ScIr2Ga (space group Fm-3m, #225) was studied in DFT (PBEsol), where its Poisson's ratio (Voigt–Reuss–Hill average) equals 0.296, its aggregate compressional wave velocity V_P equals 5.040 km s⁻¹, its transverse wave speed c_T in a polycrystalline solid equals 2.714 km s⁻¹ and its elastic-constant Debye temperature T_D equals 367.3 K. Sr2CaRuO6 (space group I4/m, #87) (-0.8% biaxial strain in the (001) plane) was studied in hybrid DFT (HSE06) (remark: doubtful), where its calculated bandgap equals 0.65 eV. Within MS-B86bl, MnFe3Co3 (space group Fmm2, #42) (+2.4% uniaxial strain along [010]) is found to have a density of states within about 0.2 eV of the Fermi energy of 0.652 states/eV per atom, an electron spin polarization in an energy window around E_F of -29.32 % and a largest single-site spin moment (m_max) of 2.983 Bohr magnetons. Sc5Ag4In (space group P4/mmm, #123) was studied in DFT (PBEsol), where its E_f equals -0.36 eV atom⁻¹.